Compound	Space group	Case	Theory	Result
gold silver indium oxide AuAgIn2O4	P-6m2, no. 187	at 4 GPa	DFT-r2SCAN	volume 14.3 Å^3/atom
intermetallic TiNbMoCu5	P4/mmm, no. 123	-	DFT-PBEsol	bulk modulus K 180 GPa
CaSn2Sb	P4/mmm	-3% biaxial strain in the (001) plane	MS-B86bl	calculated electronic band gap 0.00 eV
CoNiAgAl	Pmm2	-	r2SCAN+rVV10	volume 13.1 Å^3/atom